Simulation summary

Cr₂MnRu (space group Pmmm, No. 47) was studied in DFT-r2SCAN, where its nearest-neighbour Cr–Cr distance equals 2.59 Å and its closest Mn–Ru contact distance equals 2.59 Å.
AuCa₃Zn₈ (space group R3m, No. 160) was studied in DFT-r2SCAN, where its nearest-neighbour Zn–Zn distance equals 2.65 Å, its closest Ca–Zn contact distance equals 3.05 Å and its closest Au–Zn contact distance equals 3.09 Å.